* reaction SiCl4* → SiCl3* + Cl* on Si-terminated PtSi(011) (axes b < a < c) precovered with 5.7 Cl per nm², surface cell area 1.58 nm²: rev-vdW-DF2 (remark: the barrier may be too high, as the path starts above the reactants' lowest state; the saddle has no imaginary mode on a rigid slab; the layer rearranges into a higher form than its reference, and a lower one may exist) length of the breaking Si-Cl bond in the transition state 2.21 Å, transition-state net Bader charge of the adsorbate -0.27 e, ZPVE correction to the forward barrier height -0.02 eV
* the reaction SiH3Cl* → SiH3* + Cl* on Si-terminated CoSi2(111) precovered with 1.3 iPr-amd per nm², 1.49 nm² cell, iPr-amd: N,N'-diisopropylacetamidinate: rev-vdW-DF2 length of the breaking Si-Cl bond in the transition state 2.36 Å, absolute value of the transition-state imaginary frequency, frozen slab 27 1/cm, transition-state net Bader charge of the adsorbate -0.47 e, ZPVE correction to the forward barrier height -0.05 eV
* SiH₃Cl(ads) → SiH₃(ads) + Cl(ads) on acac-precovered (1.9 nm⁻²) Ni/Si-terminated NiSi(111), 1.54 nm² cell, acac: acetylacetonate: rev-vdW-DF2 (remark: getting through the layer probably has a higher barrier) length of the breaking Si-Cl bond in the transition state 2.36 Å, absolute value of the transition-state imaginary frequency, frozen slab 52 1/cm, transition-state net Bader charge of the adsorbate -0.28 e, ZPVE correction to the forward barrier height -0.05 eV
* Si₂Cl₆* → SiCl₂SiCl₃* + Cl* on Co/Si-terminated CoSi(100) with 2.6 Me-amd per nm², 1.56 nm² cell, Me-amd: N,N'-dimethylacetamidinate: rev-vdW-DF2 (remark: the saddle has no imaginary mode on a rigid slab) length of the breaking Si-Cl bond in the transition state 2.73 Å, transition-state net Bader charge of the adsorbate -0.99 e, ZPVE correction to the forward barrier height -0.01 eV